Zr2Se(100) (Pnnm)/SrZnF4(112) (I41/a) / r²SCAN+rVV10 (remark: this method failed a lab check: work of separation) / work of separation: 1.08 J/m²
TbVO4(110) (I41/amd)/Cu2O(111) (Pn-3m) / r²SCAN+rVV10 / work of separation: 1.24 J/m² / shortest distance across: 1.84 Å / interface dipole: 0.16 eV
Ti(0001) on RuO2(100) (rutile structure) / r²SCAN+rVV10 (remark: this method failed its lab check) / work of separation: 6.76 J/m² / work of adhesion (at most twice the metal's surface energy): 4.81 J/m² / contact angle: 0 degrees
TmMg(110) (Pm-3m)/MoP(10-11) (P-6m2) / r²SCAN+rVV10 / work of separation: 3.48 J/m² / shortest distance across: 2.53 Å / contact potential: -0.54 eV
PtSb(10-11) (P63/mmc)/ZrTe2(0001) (P-3m1) / r²SCAN+rVV10 / work of separation: 0.78 J/m² / shortest distance across: 2.61 Å / contact potential: 0.02 eV
TaSi2(11−21)–Au(001) interface / r²SCAN+rVV10 / work of separation: 2.87 J/m² / work of adhesion (at most twice the metal's surface energy): 2.79 J/m² / contact angle: 0 degrees / spacing: 1.90 Å
ErSb(100) (Fm-3m)/WSi2(001) (I4/mmm) / r²SCAN+rVV10 / work of separation: 1.62 J/m² / shortest distance across: 2.66 Å / contact potential: -0.45 eV
Pt(111) (Fm-3m)/SrCaGe(001) (Pnma) / r²SCAN+rVV10 (remark: this method failed a lab check: work of separation) / work of separation: 2.95 J/m²
Au(111) (Fm-3m)/Si2CN4(100) (Aea2) / r²SCAN+rVV10 (remark: this method failed a lab check: work of separation) / work of separation: 0.85 J/m²
TiSi(001) (Pnma)/AlInP2(100) (P-4m2) [zincblende (110)] / r²SCAN+rVV10 (remark: this method failed a lab check: work of separation) / work of separation: 1.42 J/m²
SrTiO3(100) (Pm-3m)/Cu2CdSnS4(001) (I-42m) / r²SCAN+rVV10 / work of separation: 0.88 J/m² / shortest distance across: 1.93 Å / interface dipole: 0.09 eV
ScGe(010) (Cmcm)/LaP(100) (Fm-3m) / r²SCAN+rVV10 (remark: this method failed a lab check: work of separation) / work of separation: 1.16 J/m²